Calculated properties

Crystal, Symmetry, Case, Functional, Remark, Result
hexagonal TaN, P-6m2, "free-standing (10-10) nanofilm (thickness 0.76 nm), 6 atomic layers thick, inequivalent surfaces, Ta termination on top", PBEsol on rescaled r2SCAN geometries, this method missed its lab check on elements' work functions, work function (mean of the top and bottom faces) 5.35 eV
pseudomorphic W/Mo(110), -, 3 ML coverage, r2SCAN+rVV10, -, work function 5.00 eV; shortest distance from the first layer to substrate Mo 2.73 Å; Bader charge per atom of the first layer -0.05 e; magnitude of the top layer's Hirshfeld spin moment per atom 0.00 μB; top layer's d-band centre relative to the Fermi level 0.00 eV
CH3C on Co(0001), -, 0.85 nm² of surface per periodic cell, rev-vdW-DF2, -, work function (1.2 per nm²) 4.75 eV; mean Bader charge per adsorbate (1.2 per nm²) -0.40 e; work function (3.5 per nm²) 4.16 eV; mean Bader charge per adsorbate (3.5 per nm²) -0.41 e; work function (4.7 per nm²) 3.96 eV; mean Bader charge per adsorbate (4.7 per nm²) -0.41 e
pseudomorphic Al/Pd(111), -, 3 ML coverage, r2SCAN+rVV10, the slab's magnetism may be an artefact, work function 3.89 eV; shortest distance from the first layer to substrate Pd 2.51 Å; magnitude of the top layer's Hirshfeld spin moment per atom 0.01 μB
RuAl, Pm-3m, "free-standing 0.98 nm diameter [110] nanowire, 24 atoms per repeat, as Al12Ru12", RPBE on rescaled r2SCAN geometries, this method missed its lab check on elements' work functions, work function 4.28 eV
Mo, Im-3m, "free-standing 1.69 nm diameter [100] nanowire, 45 atoms per repeat", RPBE on rescaled r2SCAN geometries, this method missed its lab check on elements' work functions, work function 3.91 eV
bare W(110), -, "full inhibitor layer of methanesulfonic acid (bound by MeSO3H → CH3SO3* + ½ H2), 1.48 nm² cell, 6.1 molecules per nm²", r2SCAN+rVV10, -, work function 3.09 eV
Ni2Si, Pnma, "free-standing 0.64 nm diameter [001] nanowire, 21 atoms per repeat, as Ni14Si7", RPBE on rescaled r2SCAN geometries, this method missed its lab check on elements' work functions, work function 4.52 eV
"bare Cu(110) following fluorine adsorption, 2.8 × 10¹⁴ cm⁻² F added", -, simulation cell with a 0.72 nm² cross-section parallel to the surface, rev-vdW-DF2//r2SCAN+rVV10, r2SCAN+rVV10 missed its lab check on level shifts, work function 5.68 eV; change in work function from the unmodified surface 0.95 eV
clean Ru(0001), -, "full inhibitor layer of butyl(dimethylamino)dimethylsilane (bound by SiMe2(nBu)(NMe2) → SiC8H20N* + ½ H2), 1.57 nm² periodic slab, molecular surface concentration 1.9 nm⁻²", r2SCAN+rVV10, -, work function 3.06 eV
"initially bare Ir(111), after adsorbing 5.2 F per nm²", -, 0.76 nm² cell, r2SCAN+rVV10, this method missed its lab check on level shifts, work function 7.14 eV; change in work function from the unmodified surface 1.49 eV
adlayer of EtCp on Co/Si-terminated CoSi2(110), -, 1.62 nm² of surface per periodic cell, rev-vdW-DF2, -, work function (2.5 per nm²) 3.44 eV; mean Bader charge per adsorbate (2.5 per nm²) -1.28 e; work function (3.1 per nm²) 3.51 eV; mean Bader charge per adsorbate (3.1 per nm²) -1.65 e; work function (4.9 per nm²) 3.80 eV; mean Bader charge per adsorbate (4.9 per nm²) -0.62 e